{"formula": "rhombohedral KTe3O6F", "sg": "R-3", "case": "strontium-for-potassium substitution (Sr_K), 1 in every 4 substituted", "xc": "DFT-r2SCAN", "lattice constant a [Å]": 9.507, "lattice constant c [Å]": 13.81, "mean distance from the doped site to its 7 nearest neighbours [Å]": 2.702, "change in volume per atom [%]": -1.190}
{"formula": "monoclinic HgIn4Sb4Se", "sg": "Cm", "xc": "DFT-PBEsol", "remark": "doubtful: the k-mesh, or the interpolation on it, may be too coarse", "lattice constant a [Å]": 7.886, "lattice constant b [Å]": 4.619}